Formula	Space group	System	Theory	Remark	Result
an O vacancy with 2 N in place of 2 O beside it near the interface of amorphous ZrO2 on amorphous Al2O3	-	0.1 Å into the amorphous Al2O3 from interface 1	HSE	one site in one model; a metastable level; the defect moves or rebonds away from this site; includes a wider rearrangement of the stack; this method missed its lab check	thermodynamic charge-state transition energy (+1/0) measured from the valence band top of amorphous ZrO₂ 2.33 eV; thermodynamic charge-state transition energy (-1/-2) measured from the valence band top of amorphous ZrO₂ 4.17 eV
bare, unpassivated (1̄11) surface of the monoclinic polymorph of ZrO₂	-	surface O atom (bonded to 2 Zr, and to Sn of the adsorbate; 0.1 Å above the adsorbate-free surface's top heavy atom) beside intact adsorbed Sn(NMe2)4, at a coverage of 0.75/nm²	r2SCAN ΔSCF on r2SCAN+rVV10 geometries	its lab check passed, but had no case like this	BE(O 1s) relative to E_vac of the surface prior to adsorption (single-line experimental calibration) 534.49 eV; ΔE_B(O 1s) relative to the substrate line -0.66 eV; initial-state component of the O 1s binding energy shift with respect to the substrate line -0.61 eV; final-state contribution to the O 1s core-level shift relative to the substrate peak -0.05 eV
Ir(hfac)(CO)2 adsorbed on Ir(211) precovered with 5.5 H per nm²	-	1.82 nm² cell, hfac: hexafluoroacetylacetonate	rev-vdW-DF2	-	shortest bond from adsorbate Ir to surface Ir 2.67 Å; minimum adsorbate–surface C–Ir distance 2.02 Å; minimum adsorbate–surface O–Ir distance 2.05 Å; max. Ir-C bond length (adsorbate) 2.09 Å; max. C-O bond length (adsorbate) 1.33 Å; max. C-C bond length (adsorbate) 1.56 Å
HfZrO₄	Pc, #7	germanium dopant on a hafnium site (Ge(Hf)), net spin moment: 1 μB for charge -1, 0 μB for charge -2	DD-r2SCAN + one-dimensional multiphonon theory with HSE06 coupling	one charge is never the lowest (negative U); such values missed their lab check badly, and real capture can be far faster	direct NMP electron capture cross section, 300 K, charge state -1 1.8e-19 cm²
Al/Ru-terminated RuAl(110) with one Ru atom 4.2 Å below the surface replaced by Zn	-	-	rev-vdW-DF2	this method missed its lab check on pure metals	substitution energy of Zn for Ru relative to bulk Zn and bulk Ru 0.56 eV
thermal atomic layer deposition of NiAl from sequential pulses of Ni(Me-amd)2, Al(CH₃)₃ and H₂ on the Al-terminated NiAl(100) surface	-	doses: 10 Pa for 2 s then 100 Pa for 10 s then 100 Pa for 10 s, with 5 s purges, Me-amd: N,N'-dimethylacetamidinate	a mean-field microkinetic model on r2SCAN+rVV10//rev-vdW-DF2 (worse than guessing on published processes)	this model missed its lab check; growth from the precursor alone may be false; the precursor already loosens a ligand as it lands; the model has no sink for the precursor's carbon, so any that stays limits growth; self-limited growth, off the film's composition, with solid AlN favoured; not yet steady; growth that counts as self-limited may still rise with the dose	net areal density of Al atoms added per cycle at 300 °C 5.1 atoms/nm²; net areal density of Ni atoms added per cycle at 300 °C 3.2 atoms/nm²
CH₂C(CH)CH₂(a) → CH₂CCH(a) + CH₂(a) at the Al-terminated Ni₂Al₃(101̄1) surface	-	-	harmonic transition-state theory on r2SCAN+rVV10//rev-vdW-DF2	the same calculation in rev-vdW-DF2 missed its lab check on barriers	lg(k_fwd/s⁻¹) at 200 °C -4.4; lg(k_fwd/s⁻¹) at 300 °C -1.4; lg(k_fwd/s⁻¹) at 400 °C 0.8; log10 of the reverse reaction rate per site in s⁻¹ at unit coverages and 300 °C -3.3
isolated Ag adatom on single-layer WS₂	-	-	transition-state theory on rev-vdW-DF2 with r2SCAN+rVV10's prefactor	the same calculation in r2SCAN+rVV10 missed its lab check on barriers; only a scale, as the barrier is under 3 kT	site-to-site jump frequency per path along the easiest direction at 25 °C 1.1e+11 s⁻¹; site-to-site jump frequency per path along the easiest direction at 100 °C 1.6e+11 s⁻¹; site-to-site jump frequency per path along the easiest direction at 250 °C 2.6e+11 s⁻¹; site-to-site jump frequency per path along the easiest direction at 400 °C 3.3e+11 s⁻¹